DFT results

## YFeSbO6 (space group P312)
r2SCAN+U and PBEsol+U results
remark: signs depend on the cell's orientation
piezoelectric stress coefficient e$_{14}$: -0.03 C/m²
piezoelectric stress coefficient e$_{22}$: -0.42 C/m²

## Ca1 Co1 O6 Ru1 (space group #149)
PBEsol+U results
remark: signs depend on the cell's orientation
piezoelectric stress coefficient e$_{14}$: -0.25 C/m²
piezoelectric stress coefficient e$_{22}$: -0.51 C/m²